{"compound": "cluster of 4 Ru atoms on α-cristobalite SiO2(101) with 4.9 surface F per nm²", "system": "best structure from the search, no reaction with the substrate", "method": "DFT (PBEsol)", "remark": "the same calculation in r2SCAN+rVV10 missed its lab check; rests on an intact structure that is metastable against reacting with the surface", "E_form per atom (vs. bulk metal) [eV]": 3.94, "cohesive energy per atom of the adsorbed cluster, including its bonding to the surface, vs. free atoms (positive = bound) [eV]": 3.83, "fragmentation energy, N → 2 + 2 atoms, both fragments adsorbed [eV]": 6.08}
{"compound": "2-atom Mo nanocluster on the CH3-capped Si(111) surface, one CH3 per top Si atom", "system": "best structure from the search, no reaction with the substrate", "method": "DFT (PBEsol)", "remark": "the same calculation in r2SCAN+rVV10 missed its lab check; rests on an intact structure that is metastable against reacting with the surface", "E_form per atom (vs. bulk metal) [eV]": 4.70, "cohesive energy per atom of the adsorbed cluster, including its bonding to the surface, vs. free atoms (positive = bound) [eV]": 2.42}
{"compound": "Ag_6 cluster adsorbed on a freestanding MoS2 monolayer with a top-side S vacancy concentration of 1/16", "system": "best structure from the search, no reaction with the substrate", "method": "r2SCAN+rVV10", "remark": "this method missed its lab check", "E_form per atom (vs. bulk metal) [eV]": 1.01, "cohesive energy per atom of the adsorbed cluster, including its bonding to the surface, vs. free atoms (positive = bound) [eV]": 2.17}
{"compound": "adsorbed palladium cluster of 5 atoms on clean monoclinic HfO2(-111)", "system": "best structure from the search, no reaction with the substrate", "method": "r2SCAN+rVV10", "remark": "this method missed its lab check; this method wrongly makes the bulk metal magnetic", "E_form per atom (vs. bulk metal) [eV]": 1.34}
{"compound": "a 6-atom Ta cluster on monolayer WSe2", "system": "lowest form found, unreacted with the surface", "method": "r2SCAN+rVV10", "remark": "this method missed its lab check", "E_form per atom (vs. bulk metal) [eV]": 2.94, "cohesive energy per atom of the adsorbed cluster, including its bonding to the surface, vs. free atoms (positive = bound) [eV]": 5.37, "fragmentation energy, N → 3 + 3 atoms, both fragments adsorbed [eV]": 6.80}
{"compound": "a 2-atom Pd cluster on Ta(110)", "system": "lowest form found, unreacted with the surface", "method": "RPBE", "remark": "the same calculation in r2SCAN+rVV10 missed its lab check; this method wrongly makes the bulk metal magnetic", "E_form per atom (vs. bulk metal) [eV]": -1.25}
{"compound": "a 2-atom Co cluster on bare TiN(100)", "system": "lowest form found, unreacted with the surface", "method": "r2SCAN+rVV10", "remark": "this method missed its lab check; the reference is hcp Co, though this method puts fcc lower", "E_form per atom (vs. bulk metal) [eV]": 2.01}
{"compound": "InP(110)-supported Cu_5 cluster (bare support)", "system": "best structure from the search, no reaction with the substrate", "method": "DFT (PBEsol)", "remark": "the same calculation in r2SCAN+rVV10 missed its lab check; may include a change of the surface itself; an atom lies within the surface; rests on an intact structure that is metastable against reacting with the surface", "E_form per atom (vs. bulk metal) [eV]": 0.81, "cohesive energy per atom of the adsorbed cluster, including its bonding to the surface, vs. free atoms (positive = bound) [eV]": 3.27, "fragmentation energy, N → 3 + 2 atoms, both fragments adsorbed [eV]": 0.45}